Computed values

compound & symmetry & system & functional & remark & result \\
\hline
tetragonal Nb$_{54}$N & P4/mmm & no spin & DFT (r2SCAN) & - & E$_{f}$ -0.1 eV per atom \\
Zn3Al2Te6 & C2 & (20-1) surface & r²SCAN+rVV10 & - & γ$_{surf}$ 0.4 J/m^2 \\
tetragonal FeCo$_{4}$Ni$_{8}$ & I4/m & - & DFT (r2SCAN) & - & average volume per atom 11 Å3/atom \\
orthorhombic MoNiB$_{2}$ & Pnma & (210) surface, no spin & DFT (r2SCAN) & - & vacuum work function 5.1 eV \\
tetragonal In$_{4}$GeS$_{3}$ & I4/mmm & (100) surface & DFT (r2SCAN) & - & vacuum work function 4.2 eV \\
Ta7Fe6 & R-3m & - & DFT (r2SCAN) & - & maximum local magnetic moment 2.29 μ_B; volume magnetization μ$_{0M}$ 0.00 T; modulus of the electron spin polarization P(E$_{F}$) 0.00 %; energy gain of the FM state over the most stable alternative spin configuration -43 meV per magnetic atom \\
orthorhombic Fe$_{2}$NiB & Pnma & (010) surface & DFT (r2SCAN) & - & γ$_{surf}$ 2.6 J/m^2 \\
tetragonal Zn$_{2}$GeSiSb$_{4}$ & I$\bar{4}$ & - & DFT (r2SCAN) & - & E$_{f}$ 0.0 eV per atom \\
Sb(BF4)F4 & Cmcm & - & r²SCAN+rVV10 & - & density 3.69 g/cm3; energy relative to competing phases 37 meV atom⁻¹; cohesive energy (E$_{coh}$) 4.25 eV per atom \\
orthorhombic TlEr$_{3}$Te$_{2}$ & Immm & - & r²SCAN+rVV10 & - & B$_{0}$ 65 GPa \\
Ho2MoC2 & P42/mnm & - & DFT (r2SCAN) & 4f moments left out & net magnetic moment μ 0.0 μB/atom \\
hexagonal RuBe$_{2}$ & P6$_{3}$/mmc & - & DFT (r2SCAN) & - & average volume per atom 9 Å3/atom \\